Cs2I3Br (space group Cm)
functional: PET-OMAD-S (machine-learned potential)
formation enthalpy: -1.29 eV atom⁻¹

Be12Pd (space group I4/mmm)
functional: r²SCAN
unit cell dimension a: 7.256 Å
lattice parameter c: 4.182 Å
expt.: a = 7.271, c = 4.251 Å (ThMn12 type)

Zr2CoGa3, (10-10) slab, ~9 Å thick, indexed on the ordered crystal's axes, outermost Ga replaced by Sn
functional: DFT-LDA
DOS within ~0.2 eV of EF: 0.955 states/eV per atom

TaMoSi, (010) slab, ~12 Å thick ({100} of the parent tetragonal lattice)
functional: GGA-PBEsol
unit cell dimension a: 4.994 Å
length of lattice vector b: 6.004 Å
⟨dNN⟩: 2.521 Å
thickness t measured between outermost atomic centres: 10.44 Å

(110)-oriented Hf3Mn2Pd surface (space group P4/mmm), 4.5 Å thick
functional: GGA-PBEsol
net magnetization: 0.49 μ_B/atom

Sc6Sb2As3Te (space group C2/m), neutral Sc-on-Sb antisite, 36-atom cell, from the pure elements
functional: r²SCAN
E_form: 4.24 eV

NbW5Mo4 (space group P4/mmm), (110) surface, 4.5 Å film
functional: GGA-PBEsol
surface energy σ: 3.17 J/m^2

GeSe2 (space group I-42d), Co substituting for Ge, 1 in 10
functional: r²SCAN+rVV10
net spin magnetic moment per cell: 3 μ_B
maximum local spin moment: 1.946 μ_B

SrSc2In3 (space group P4/mmm)
functional: GGA-PBEsol
DOS within ~0.4 eV of EF: 0.716 states/eV per atom

NbNi (space group P4/mmm), (110) surface, 9.6 Å film
functional: HISS+SOC
work function φ: 4.03 eV

Ba2Au3 (space group R-3m), neutral Ba vacancy, 35-atom cell, Au-rich
functional: MACE-MPA-0 (machine-learned potential)
E_form: 0.74 eV

Sc2S3 (space group R-3), Zr(Sc) defect (site 1 of 3), substitution level 1/12
functional: HSE
substitution energy E_sub: 1.31 eV

SnAs (space group R3m), two-dimensional structure, 1-layer-thick film
functional: rVV10
calculated smallest direct gap: 1.047 eV

Sc3MnAl3Si2 (space group P31m), Sn(Si) defect, substitution level 1/6
functional: optB88-vdW
remark: not the ground state; doubtful: it includes the strain energy of another functional's geometry
substitution energy E_sub: 0.90 eV

InBP2 (space group R3m), (11-20) surface, 5.4 Å film
functional: PET-MAD-S 1.6 (machine-learned potential)
surface energy σ: 0.35 J/m^2

(010)-oriented MgCdS2 surface (space group Pmmn), 10.6 Å thick
functional: GGA-PBEsol
valence band maximum below the vacuum level: 5.39 eV

(10-10)-oriented Pd6Cu2Ge surface (space group P-62m), 18.8 Å thick
functional: HSE03
calculated E_gap: 0.00 eV

Sc3PdGa5 (space group P31m), neutral Ga interstitial, 27-atom cell
functional: HSE
DOS within ~0.4 eV of EF: 0.271 states/eV per atom

Zr4InGe (space group P4/mcc)
functional: DFT-LDA
DOS within ~0.4 eV of EF: 0.909 states/eV per atom

(11-20)-oriented CaLaPd4Ge2 surface (space group P-6m2), 10.9 Å thick
functional: r²SCAN+SOC
work function φ: 3.70 eV

La2TaIr3Si4 (space group P-4m2), W(Ta) defect, substitution level 1/4
functional: r²SCAN
DOS within ~0.4 eV of EF: 0.576 states/eV per atom

(110)-oriented PuRu surface (space group Pm-3m), 9.4 Å thick
functional: r²SCAN
remark: doubtful
net magnetization: 2.13 μ_B/atom

FrK2NbO4 (space group I-42m)
functional: mBEEF
remark: doubtful
hole conductivity effective mass (directional harmonic mean): 3.356 m_0

(0001)-oriented BaPb3 surface (space group R-3m), 14.2 Å thick
functional: r²SCAN
work function φ: 3.19 eV